Ge (germanium) (space group #227), under uniaxial compression along [111], all other stress components relaxed
functional: r2SCAN meta-GGA
E (small strain): 152 GPa

bare C54-TiSi2(001), reaction HfCl4 → HfCl3* + Cl* at a full inhibitor layer of aniline (bound by aniline → C6H6N* + H*; 4.5 per nm²), 1.57 nm² cell
functional: rev-vdW-DF2//r2SCAN+rVV10
remark: not checked against measurements; from a constrained structure, not a true saddle; the inhibitors move aside, over an unknown barrier; the slab has a lower form; the top may be a constrained point on the way into the layer
ΔE_TS (vs. separated reactants): 2.34 eV
change in transition-state energy due to the inhibitor (inhibited − uninhibited, most favorable site on each): 5.56 eV

amorphous Si3N4 with 4.3 NH2 and 4.3 NH per nm², reaction [C4H11N]* + HfCl4 → [C4H11N]·HfCl4 at a full inhibitor layer of butylamine (bound by BuNH2 → C4H11N*; 1.7 per nm²), less one molecule per cell,, 1.16 nm² cell, gas at 10 Pa
functional: transition-state theory on ωB97M-V//r2SCAN+rVV10
remark: not checked against measurements; its edge-sharing tetrahedra may be unusually reactive; one patch of a glass that a learned potential made; the reference layer relaxed to a lower form; the slab has a lower form; with estimated vibrations
log10 of the forward rate constant from the adsorbed state (s⁻¹) at 250 °C: -9.8

adsorbed CH3CHCHC on Sc–Si-terminated ScSi(010) (lattice constants ordered c < a < b)
functional: rev-vdW-DF2
remark: this method missed its lab check; the program warned about an electronic state
formation energy with CH4(g) and H2(g) as reference states: 3.77 eV